{"compound": "Zn-Zr co-doped wurtzite AlN with 8.33% Zn and 8.33% Zr on the cation sites", "system": "film orientation (0001), -1% biaxial strain, single quasi-random Al40Zn4Zr4N48 supercell, mono-domain", "method": "PBEsol", "remark": "not checked against measurements", "elastic stiffness constant C11 [GPa]": 348, "elastic stiffness constant C12 [GPa]": 151, "elastic stiffness constant C13 [GPa]": 118, "elastic stiffness constant C33 [GPa]": 322, "elastic stiffness constant C44 [GPa]": 90}
{"compound": "Pca2_1 HfO2:(Y,Gd) with 6.25% Y and 6.25% Gd on the cation sublattice and 3.12% charge-compensating V_O on the O sublattice", "system": "fully relaxed, one Hf28Y2Gd2O62 special quasirandom structure (SQS), single-domain, x_1 along the long axis and x_3 along P, with P referenced to fluorite", "method": "PBEsol", "remark": "not checked against measurements", "elastic stiffness constant C11 [GPa]": 333, "elastic stiffness constant C22 [GPa]": 366, "elastic stiffness constant C33 [GPa]": 370, "elastic stiffness constant C23 [GPa]": 130, "elastic stiffness constant C13 [GPa]": 114, "elastic stiffness constant C12 [GPa]": 144}
{"compound": "wurtzite Al0.67Sc0.33N with Hf on 4.17% of the cation sites and C on 4.17% of the anion sites", "system": "stress-free, one quasi-random Al30Sc16Hf2C2N46 cell, single domain", "method": "r²SCAN+rVV10", "remark": "not checked against measurements", "elastic stiffness constant C11 [GPa]": 306, "elastic stiffness constant C12 [GPa]": 157, "elastic stiffness constant C13 [GPa]": 134, "elastic stiffness constant C33 [GPa]": 193, "elastic stiffness constant C44 [GPa]": 108}
{"compound": "wurtzite Al0.75Sc0.25N doped with 8.33% Gd on the cation sites", "system": "fully relaxed, single Al32Sc12Gd4N48 SQS, single domain", "method": "r²SCAN+rVV10", "remark": "not checked against measurements", "elastic stiffness constant C11 [GPa]": 288, "elastic stiffness constant C12 [GPa]": 147, "elastic stiffness constant C13 [GPa]": 127, "elastic stiffness constant C33 [GPa]": 229, "elastic stiffness constant C44 [GPa]": 93}